Calculations on Li dissolved in wolfram (W) [Im-3m, No. 229] with optB86b-vdW on r2SCAN geometries (remark: the same calculation in r2SCAN missed its lab check on differences between solutes) yield an equilibrium activation enthalpy of vacancy-assisted diffusion, with its most stable site as the zero of energy of 5.03 eV.
Calculations on a free-standing (100) film of 6 cation layers cut from antipolar orthorhombic (Pbca) ZrO2 (indexed on a 10.1 × 5.3 × 5.1 Å cell, with 2 × (O replaced by 2 F) on each face per 27 Å² cell) with r2SCAN on r2SCAN+rVV10 geometries (remark: not checked against measurements) yield a γ_surf (mean of both faces, relative to the crystal and free HF and H2O at 0 K) of -1.19 J m-2, an energy with respect to the bulk monoclinic (P21/c) phase and isolated HF and H2O molecules at 0 K of -290.5 meV per cation, a relative energy of the parent bulk polymorph, referenced to bulk monoclinic P21/c of 39.8 meV per cation, a substitution energy per O replaced with 2 F, relative to the clean slab, with HF as reactant and H2O as by-product (negative if exothermic) of -2.559 eV and a magnitude of the vacuum-level offset between the two faces of 0.00 eV.
Calculations on Al–Ce co-doped polar o-phase HfO2 (Pca2_1) with Al on 12.5% and Ce on 6.25% of cation sites, compensated by vacancies on 3.12% of O sites (σ = 0, single SQS configuration, Hf26Al4Ce2O62) with r2SCAN+rVV10 yield a mean Bader charge on Al atoms of 2.59 e, a mean Bader charge on Hf atoms of 2.72 e, a mean Bader charge on Ce atoms of 2.39 e and a mean Bader charge on O atoms of -1.39 e.
Calculations on the elementary step CHCHCCHCH* → CHCHC* + C2H2* on Si-terminated PtSi(011) (b < a < c setting) with harmonic transition-state theory on optB88-vdW//rev-vdW-DF2 (remark: the same calculation in rev-vdW-DF2 missed its lab check on barriers; a lower minimum than the products' lies just after the saddle) yield a log10 k_b (s⁻¹ per site, unit coverages) at 300 °C of 1.3.
With PBEsol on HSE06 geometries, we obtain for the As–C complex (As(Si)–C(i)) in c-elemental silicon (charge 0, spin 1/2, about Cs symmetry, nucleus: Si with 3 Si at 2.31 to 2.37 Å and 1 As at 2.34 Å, 3.36 Å from the atom with the most spin, mean of 2 alike) (remark: sensitive to the k-mesh) an atomic spin population (Voronoi partitioning) of 0.029 electrons.
Calculations on HF adsorbed on fluorinated anatase TiO2(001), with 4.7 terminal F per nm² (adsorbed as the whole molecule, 0.78 per square nanometre) with rev-vdW-DF2//r2SCAN+rVV10 (remark: not checked against measurements; the real surface's reconstruction is left out) yield a ΔE_ads (negative means binding) of -0.46 eV.
With HSE06, we obtain for the B–vacancy complex (B(Al)–V(Al)) in wurtzite aluminium nitride (charge -2, spin 1/2, about C1 symmetry, nucleus: Al with 4 N at 1.88 to 1.90 Å, 4.65 Å from the atom with the most spin) (remark: the isotropic part lacks core polarization) an a_iso(²⁷Al) of 4.13 MHz and a ²⁷Al anisotropic hyperfine constant b (A∥ = a + 2b) of 0.77 MHz.
Calculations on the reaction Mo(CO)6 → Mo(CO)5* + CO at a full inhibitor layer of trimethoxy(propyl)silane (bound by Si(nPr)(OMe)3 + H* → SiC5H13O2* + CH4O; 2.8 per nm²), less one molecule per cell, on amorphous SiO2 with 4.1 OH per nm² (1.45 nm² cell, gas at 10 Pa) with transition-state theory on r2SCAN+rVV10 (remark: not checked against measurements; one patch of a glass that a learned potential made; the slab has a lower form; with estimated vibrations) yield an Arrhenius activation energy at 250 °C, relative to the adsorbed state of 1.16 eV, a log10 of the attempt frequency for reaction from the adsorbed state in s⁻¹ at 250 °C of 11.7, a log k (base 10, k in s⁻¹) for the surface reaction from the adsorbed state at 250 °C of 0.5, a log10 of the backward rate constant (s⁻¹) at 250 °C of 8.2 and a log10 of the reaction probability at 250 °C of -9.9.
Calculations on a bilayer of MoSSe (S-Mo-Se from the bottom) in AbA BcB stacking (registry given bottom first, anions in caps) with rev-vdW-DF2 (remark: not checked against measurements) yield a dipole potential step (upper vacuum relative to lower vacuum) of 1315.8 mV, a frequency of the shearing vibration between rigid layers of 21.1 1/cm and a rigid-layer breathing mode frequency of 33.2 1/cm.
Calculations on non-defect Si–Si bond near the interface of Si(001) covered by Si4O5N2 (1.0 Å into the Si from interface 1, at a site bonded to 1 O + 3 Si) with r2SCAN (remark: one site in one model; one charge is only metastable; the same calculation in HSE06 missed its lab check) yield an E_t − E_v (+2/0), Si of -0.81 eV.
Calculations on CH3Cl(ads) on Ir(111) with rev-vdW-DF2 (remark: this method missed its lab check) yield a binding energy to the surface (negative if bound) of -0.57 eV and a ΔE_f (vs. CH4(g), HCl(g), H2(g)) of 0.27 eV.
With HSE06, we obtain for a Pt vacancy in a stack of amorphous HfO2 between Pt(111) electrodes (interface 1, first electrode layer from the oxide, 1 oxygen and 9 platinum neighbours, N = 9.9×10¹³ cm⁻²) (remark: one site in one model; run without spin; only its sign was checked against measurements) a change in n-type Schottky barrier height, ΔSBH_n (positive with rising EWF) of -0.04 eV.
With rev-vdW-DF2, we obtain for CCHCHCHCHC* → CHCHCHC* + CHC* on Si-terminated C54-TiSi2(111) (remark: not checked against measurements; the surface itself rearranges) a ΔE of reaction with adsorbates at infinite separation of 0.27 eV.
Calculations on an In atom (with a share of the trapped electrons; neighbours O at 2.10, 2.31 and 2.43 Å; nearest metal Zn at 2.64 Å; 2.85 Å from the defect) at interstitial H (charge -1; as a hydroxyl; nearest metals Ga at 2.3 Å, Ga at 2.5 Å, Zn at 2.8 Å, In at 2.9 Å and In at 3.0 Å) in amorphous InGaZnO4 with r2SCAN ΔSCF (remark: not checked against measurements; a learned potential made the glass; it may ionize in a larger cell; metals trap two of the electrons, and in HSE06 such forms are almost never as stable as charge +1; includes a lasting rearrangement of the glass; without the cell's charged background, about 0.2 eV higher per unit of positive charge) yield an In 3d core-level shift (CLS) from the mean In binding energy in the pristine film of -0.45 eV.
Calculations on Al(CH3CH(CH2)CH3)2Cl/IrAl(110) (Al/Ir termination) with rev-vdW-DF2 (remark: an adsorbate has partly split) yield a maximum C–H bond distance in the adsorbate of 1.18 Å and an Al-Cl bond length of the adsorbed species of 2.68 Å.
Calculations on the breaking of the In-O bond in a cluster model of In2O3, In(OH)2(H2O)-OIn(OH)2(H2O), on reaction with OH⁻ in the aqueous phase (hydrolysis in 1 M etchant with 3 extra explicit solvent waters) with ωB97M-V/SMD//B3LYP-D4 (remark: this method missed its lab check; the metal has fewer neighbors than in many solids, so may react far more easily than its film; the metal may hold too few waters; ωB97M-V's barriers on metals are below measured ones; forms with a further bridge, which can be much lower, were left out) yield a Gibbs free energy of activation ΔG‡ at 25 °C for the greatest climb from the reactants or any previously reached minimum of 26.7 kJ mol⁻¹ and a log10 of the per-bond transition state theory rate in s⁻¹ at 25 °C in 1 M etchant of 8.1.